First-principles data

When Mg_Al (site 5 of 6) in Al6PAs5 (Pm, monoclinic) (1 in every 12 substituted) is calculated with PBEsol, the substitution energy is 0.90 eV.
We ran PET-OMat-S (machine-learned potential) on Co substituting for W in WMoCuAl5 (P4/mmm) (1 in 4) and found that its substitution energy is -0.25 eV.